Crystal & Symmetry & Functional & Theoretical E$_{gap}$ [eV] & observed \\
\hline
O$_7$Sr$_2$Ta$_2$ & Cmc2$_1$, orthorhombic & DFT-HSE06 & 4.49 & O7Sr2Ta2 (Cmcm): band gap = 4.55 eV (powder) \\
Cl$_8$Ga$_2$Ge & C2/m, monoclinic & DFT-HSE06 & 4.58 & - \\
AsO$_4$Ta & C2/m, monoclinic & DFT-HSE06 & 4.71 & - \\
LaNbO$_6$Ti & C2, monoclinic & DFT-HSE06 & 4.92 & - \\